Crystal	Case	Functional	Magnetic moment [μB per atom]
rutile molybdenum dioxide	applied [110]–[001] shear of +1.2%	optB88-vdW	0.65